Calculated properties

At the r2SCAN+rVV10 level, H2O adsorbed on a full inhibitor layer of trimethoxy(propyl)silane (bound by Si(nPr)(OMe)3 + H* → SiC5H13O2* + CH4O; 2.5 per nm²) on amorphous HfO2 with 6.7 OH/nm² (1.19 nm² periodic slab model) (remark: one patch of a glass that a learned potential made) shows a minimum O(molecule)–Hf(surface) distance of 2.42 Å and a net molecular charge in the adsorbed state (Bader partitioning) of 0.02 e.